First-principles data

formula  space group  case  observed  functional  remark  E_surf [J/m^2]
Zn4SSeTe2  P3m1  (11-20) surface, 6.1 Å film  -  SevenNet-l3i5 (machine-learned potential)  -  0.2
Ge3SSeTe  Cm  (010) surface, 8.0 Å film  -  GGA-PBE  -  0.2
(11-20)-oriented trigonal Mg2Zn2S3Se surface  P3m1  t_film = 3.9 Å  -  WC  -  0.5
L10 CoPt  P4/mmm  (110) surface, 5.7 Å film  -  MEAM (force field)  -  2.4
(010)-oriented monoclinic ordered CdS0.25Se0.75 surface  Cm  t_film = 10.6 Å  -  revPBE+D3(BJ)  doubtful: it includes the strain energy of another functional's geometry  0.6
Mg3Zn2O5  C2/m  (100) surface, 8.7 Å film  -  PBE+D3  doubtful: it includes the strain energy of another functional's geometry  2.8
(10-10)-oriented trigonal W2Mo surface  P-3m1  t_film = 7.7 Å  -  GGA-PBEsol  -  3.8
(010)-oriented monoclinic ordered PtGe0.5Si0.5 surface  P2_1/m  t_film = 3.6 Å  -  GGA-PBEsol  -  1.2
(11-20)-oriented rhombohedral ordered In0.2Ga0.8Sb surface  R3m  t_film = 8.9 Å  -  PET-OMat-S (machine-learned potential)  -  0.4
Ta3CN2  Amm2  (010) surface, 4.6 Å film  -  WC  doubtful: it includes the strain energy of another functional's geometry  3.7
(11-20)-oriented anti-CdCl2-type Cs2O surface  -  t_film = 18.6 Å  -  BLYP  -  0.2
(111)-oriented vacancy-ordered double perovskite Cs2SnI6 surface  -  t_film = 7.0 Å  -  DFT-LDA  doubtful: it includes the strain energy of another functional's geometry  0.1
(001)-oriented monoclinic Mo3Ge2Si4 surface  C2/m  t_film = 12.4 Å  -  PET-OMat-S (machine-learned potential)  -  1.7
(11-20)-oriented rhombohedral SiC surface  R-3m  t_film = 9.2 Å  SiC (hexagonal, P63mc): mean surface energy = 3 J/m²  non-SCC DFTB (tight binding)  -  2.3
HfZrO4  Pmmn  (100) surface, 7.1 Å film  -  r2SCAN meta-GGA  doubtful: it includes the strain energy of another functional's geometry  1.3
TiCo2Al  P4/mmm  (110) surface, 4.1 Å film  -  vdW-DF-cx  doubtful: it includes the strain energy of another functional's geometry  2.4